formula  symmetry  case  theory  remark  result
Pt2NiTe6  P-31m  -  DFT (PBEsol)  -  density of states within about 0.4 eV of the Fermi energy 0.444 states/eV per atom
Cd3ZnTe4  Cm  -  hybrid DFT (HSE06)  -  conduction-band effective mass 0.11 m0
La4Si3  I-43d  -  rSCAN  doubtful: the average over energy may be far from the value at the Fermi level itself, and can even change the other way  density of states within about 0.4 eV of the Fermi energy 0.433 states/eV per atom
MgAgZn2  I4/mmm  gold replacing zinc, 1/16 substitution  DFT (r2SCAN)  doubtful: the k-mesh, or the interpolation on it, may be too coarse  unit-cell parameter a 3.997 angstrom; cell parameter along the c axis 8.059 angstrom
ordered In0.875Ga0.125P0.875As0.125  Pm  neutral indium vacancy defect (site 5 of 7), 32-atom supercell  MS-PBEl  doubtful: the moment doesn't fit the electron count, so bands are partly filled on this k-mesh  net magnetic moment of the simulation cell (spin only) 1.399 μB; largest on-site spin moment 0.224 μB
Pt6AuCu5  Immm  -  DFT (PBEsol)  without LO-TO splitting  highest-frequency Γ mode without LO–TO splitting 237 cm⁻¹
Au2AsPO8  P-4  -  MACE-MPA-0 (machine-learned potential)  -  compression modulus 42 GPa
FeNi2  I4/mmm  (110) surface, 5.2 Å film  WC  -  electron work function 4.62 eV
Heusler TiPd2In(110) surface  -  slab thickness = 11.2 Å  hybrid DFT (HSE06)  -  density of states within about 0.2 eV of the Fermi energy 0.521 states/eV per atom
Ge2PtSe2Te2  -  bismuth replacing germanium in a sheet, 1/10 substitution  hybrid DFT (HSE06)  doubtful  electron work function 5.29 eV
cubic potassium cesium antimonide  -  arsenic replacing antimony, 1/8 substitution  SOGGA  -  substitution energy E_sub 0.54 eV
MgVO3  Cmcm  -  EV93  -  largest on-site spin moment 1.014 μB
YBiO2I2  -  selenium replacing iodine (next to 1 Bi, 4 I, 4 O and 4 Y) in a sheet, 1/8 substitution  HISS  doubtful  ionization energy 7.15 eV
L12 NbRu3  -  cadmium replacing niobium, 1/8 substitution  hybrid DFT (HSE06)  -  density of states within about 0.4 eV of the Fermi energy 0.873 states/eV per atom
strontium tellurate  C2/c  -  DFT (PBEsol)  -  unit-cell parameter a 7.340 angstrom; unit-cell parameter b 11.32 angstrom; cell parameter along the c axis 5.005 angstrom; density 5.423 g/cm³; mean nearest-neighbor separation 1.988 angstrom; cell angle beta (conventional cell) 124.7 deg
ordered Zr0.75Ti0.25AuIn2  I4/mmm  -  SOGGA  -  density of states within about 0.4 eV of the Fermi energy 0.440 states/eV per atom; formation energy referenced to the P4/mmm phases of TiAuIn2 and ZrAuIn2 4.231 meV atom⁻¹